DFT-PBEsol predicts that diffusion of the interstitial C along the (114)[1-10] symmetric tilt grain boundary in C11b WSi2 (remark: not checked against measurements) has an E$_{seg}$ relative to the same defect in bulk WSi$_2$ (negative = bound) of -2.72 eV.